DFT results

amorphous InGaZnO4 (a-InGaZnO4), Zn atom (bonded to 4 O at 1.87 to 2.11 Å), defect-free, quenched sample 8
functional: r²SCAN with semicore states
remark: such values missed their lab check; a learned potential made the glass; the sign means little, as η is near 1
⁶⁷Zn quadrupolar coupling constant C_Q: -25.2 MHz

amorphous In-Zn oxide (In:Zn = 1:3), Zn atom (bonded to 4 O; 2.74 Å from the defect) at interstitial H (charge -1; as H on metal; nearest metals Zn at 1.6 Å, Zn at 1.7 Å, In at 2.7 Å, Zn at 2.7 Å and In at 2.8 Å)
functional: LAK on r²SCAN geometries
remark: such values missed their lab check; a learned potential made the glass; usually not the lowest form at this charge; the sign means little, as η is near 1
⁶⁷Zn quadrupolar coupling constant C_Q: 27.1 MHz

a-In–Ga–Zn–O with cation ratio In:Ga:Zn = 5:1:6, Zn atom (neighbours O at 1.95, 1.99, 2.03 and 2.05 Å; nearest metal In at 3.02 Å; 2.24 Å from the defect) at interstitial H (charge +1; as a hydroxyl; nearest metals Zn at 2.2 Å, Zn at 2.5 Å, In at 2.6 Å, In at 2.7 Å and Ga at 2.9 Å)
functional: HSE06 on r²SCAN geometries
remark: such values missed their lab check; a learned potential made the glass
⁶⁷Zn quadrupolar coupling constant C_Q: 23.6 MHz
quadrupolar asymmetry parameter η_Q: 0.71

a-In–Ga–Zn–O with cation ratio In:Ga:Zn = 2:1:1, Zn atom (bonded to 5 O; 3.49 Å from the defect) at an O vacancy (charge 0; the missing O was bonded to 3 In and 1 Zn; nearest metals Zn at 1.7 Å, In at 1.8 Å, In at 2.2 Å, In at 2.6 Å and Zn at 3.5 Å)
functional: r2SCAN meta-GGA
remark: such values missed their lab check; a learned potential made the glass
⁶⁷Zn quadrupolar coupling constant C_Q: 9.4 MHz
quadrupolar asymmetry parameter η_Q: 0.50

a-In–Ga–Zn–O with cation ratio In:Ga:Zn = 1:1:2, Zn atom (bonded to 4 O; 2.29 Å from the defect) at interstitial H (charge +1; as a hydroxyl; nearest metals Zn at 2.3 Å, Ga at 2.4 Å, Ga at 2.7 Å, Zn at 2.9 Å and Zn at 3.1 Å)
functional: HSE06 on r²SCAN geometries
remark: such values missed their lab check; a learned potential made the glass; includes a lasting rearrangement of the glass
⁶⁷Zn quadrupolar coupling constant C_Q: -18.1 MHz

amorphous In-Zn oxide (In:Zn = 1:1), Zn atom (bonded to 5 O; 2.68 Å from the defect) at interstitial H (charge -1; as a hydroxyl; nearest metals Zn at 2.5 Å, Zn at 2.6 Å, Zn at 2.7 Å, In at 2.8 Å and Zn at 3.0 Å)
functional: LAK on r²SCAN geometries
remark: such values missed their lab check; a learned potential made the glass; it may ionize in a larger cell; metals trap two of the electrons, and in HSE06 such forms are almost never as stable as charge +1; includes a lasting rearrangement of the glass
⁶⁷Zn quadrupolar coupling constant C_Q: 24.5 MHz

a-In–Ga–Zn–O with cation ratio In:Ga:Zn = 1:3:6, Zn atom (bonded to 3 O; to 4 O without the defect; 1.78 Å from the defect) at an O vacancy (charge 0; the missing O was bonded to 1 In, 2 Ga and 1 Zn; nearest metals Ga at 1.6 Å, Ga at 1.7 Å, Zn at 1.8 Å, In at 2.8 Å and Ga at 3.2 Å)
functional: LAK on r²SCAN geometries
remark: such values missed their lab check; a learned potential made the glass
⁶⁷Zn quadrupolar coupling constant C_Q: 22.9 MHz

amorphous gallium-zinc oxide (1:2 Ga:Zn), Zn atom (bonded to 4 O; 2.57 Å from the defect) at an O vacancy holding two H (charge +2; as one H on metal and a hydroxyl; the missing O was bonded to 2 Ga and 1 Zn; nearest metals Ga at 1.8 Å, Ga at 1.9 Å, Zn at 2.3 Å, Zn at 2.7 Å and Zn at 3.6 Å)
functional: LAK on r²SCAN geometries
remark: such values missed their lab check; a learned potential made the glass
⁶⁷Zn quadrupolar coupling constant C_Q: -5.8 MHz

a-In–Ga–Zn–O with cation ratio In:Ga:Zn = 2:1:2, Zn atom (bonded to 4 O at 1.87 to 2.16 Å), defect-free, quenched sample 4
functional: r2SCAN meta-GGA
remark: such values missed their lab check; a learned potential made the glass; the sign means little, as η is near 1
⁶⁷Zn quadrupolar coupling constant C_Q: 26.2 MHz
quadrupolar asymmetry parameter η_Q: 0.98